Computed values

v2-sregTM predicts that Mg₂Pd₃Zn (101) (P4/mmm) (11.4 Å film) has a work function Φ of 3.8 eV. r²SCAN+rVV10 gives a two-dimensional structure of CaMnCl₆ (C2) (1 layer) a formation enthalpy of -1.7 eV/atom.